Ni interstitial in a-Zr$_{2}$Al$_{2}$O$_{7}$, charge 0, mean over cells by r2SCAN+rVV10 on r2SCAN geometries (remark: not checked against measurements; a learned potential made the glass; charge or spin leaves the guest in some cells; an electronic state is unsure) => migration barrier over 10 Å from the lowest-energy site 1.87 eV
single Y interstitial in amorphous SiO$_{2}$ containing one OH group for every six Si atoms, charge +1, mean over cells by HSE06 on r2SCAN geometries (remark: not checked against measurements; the glass is a bond-switching model; a lower path may be missing; a saddle is unconfirmed) => migration barrier over 10 Å from the lowest-energy site 4.11 eV
Rh interstitial in a-GeO$_{2}$, charge 0, mean over cells by r2SCAN+rVV10 on r2SCAN geometries (remark: not checked against measurements; a learned potential made the glass) => migration barrier over 10 Å from the lowest-energy site 1.65 eV
Rh interstitial in a-Zr$_{2}$Al$_{2}$O$_{7}$, charge +1, mean over cells by DD-PBE0 on r2SCAN geometries (remark: not checked against measurements; a learned potential made the glass; an electronic state is unsure; a lower path may be missing) => migration barrier over 10 Å from the lowest-energy site 2.83 eV
Co interstitial in a-LaAlO$_{3}$, charge 0, mean over cells by PBEsol on r2SCAN geometries (remark: not checked against measurements; a learned potential made the glass) => migration barrier over 10 Å from the lowest-energy site 1.34 eV
Ni interstitial in a-MgSiO$_{3}$, charge +1, mean over cells by PBEsol on r2SCAN geometries (remark: not checked against measurements; a learned potential made the glass) => migration barrier over 10 Å from the lowest-energy site 1.85 eV
an extra Ni atom in amorphous Si2N2O, charge 0, mean over cells by r2SCAN+rVV10 on r2SCAN geometries (remark: not checked against measurements; a learned potential made the glass) => migration barrier over 10 Å from the lowest-energy site 2.33 eV
an extra Ru atom in amorphous CaMgSi2O6, charge +2, mean over cells by r2SCAN meta-GGA (remark: not checked against measurements; a learned potential made the glass; a lower path may be missing) => migration barrier over 10 Å from the lowest-energy site 2.65 eV
Ir interstitial in a-Al$_{2}$SiO$_{5}$, charge 0, mean over cells by r2SCAN meta-GGA (remark: not checked against measurements; a learned potential made the glass) => migration barrier over 10 Å from the lowest-energy site 2.27 eV
an extra Ag atom in amorphous HfO2, charge +1, mean over cells by HSE06 on r2SCAN geometries (remark: not checked against measurements; a learned potential made the glass; a lower path may be missing; the glass settles at the lowest site, which raises the barrier) => migration barrier over 10 Å from the lowest-energy site 2.80 eV
Rh interstitial in a-Ge$_{2}$As$_{3}$Se$_{5}$, charge 0, mean over cells by DD-PBE0 on r2SCAN geometries (remark: not checked against measurements; a learned potential made the glass; charge or spin leaves the guest in some cells; the guest binds to a flaw of the glass in some cells; the glass settles at the lowest site, which raises the barrier) => migration barrier over 10 Å from the lowest-energy site 1.58 eV
Ni interstitial in a-LaAlO$_{3}$, charge 0, mean over cells by r2SCAN meta-GGA (remark: not checked against measurements; a learned potential made the glass) => migration barrier over 10 Å from the lowest-energy site 1.81 eV
Rh interstitial in a-Na$_{2}$Si$_{2}$O$_{5}$, charge +1, mean over cells by r2SCAN+rVV10 on r2SCAN geometries (remark: not checked against measurements; a learned potential made the glass) => migration barrier over 10 Å from the lowest-energy site 2.50 eV
Co interstitial in a-Ge$_{2}$As$_{3}$Se$_{5}$, charge 0, mean over cells by PBEsol on r2SCAN geometries (remark: not checked against measurements; a learned potential made the glass; an electronic state is unsure; the guest binds to a flaw of the glass in some cells; charge or spin leaves the guest in some cells; a lower path may be missing) => migration barrier over 10 Å from the lowest-energy site 1.52 eV
excess Ge atom in a SiC:H dielectric with 42% H, charge 0, mean over cells by r2SCAN+rVV10 on r2SCAN geometries (remark: not checked against measurements; the glass is a bond-switching model; an electronic state is unsure) => migration barrier over 10 Å from the lowest-energy site 3.30 eV
an extra Mo atom in organosilicate glass (SiCOH) with CH2 as a quarter of its bridges, charge 0, mean over cells by PBEsol on r2SCAN geometries (remark: not checked against measurements; the glass is a bond-switching model; a lower path may be missing) => migration barrier over 10 Å from the lowest-energy site 2.39 eV
Al interstitial in a-GeSe, charge +1, mean over cells by r2SCAN+rVV10 on r2SCAN geometries (remark: not checked against measurements; a learned potential made the glass; a lower path may be missing) => migration barrier over 10 Å from the lowest-energy site 1.85 eV
Ag interstitial in a-La$_{2}$O$_{3}$, charge 0, mean over cells by DD-PBE0 on r2SCAN geometries (remark: not checked against measurements; a learned potential made the glass; the glass settles at the lowest site, which raises the barrier; charge or spin leaves the guest in some cells) => migration barrier over 10 Å from the lowest-energy site 2.30 eV
an extra La atom in amorphous Y2Si2O7, charge +3, mean over cells by PBEsol on r2SCAN geometries (remark: not checked against measurements; a learned potential made the glass; a lower path may be missing) => migration barrier over 10 Å from the lowest-energy site 3.60 eV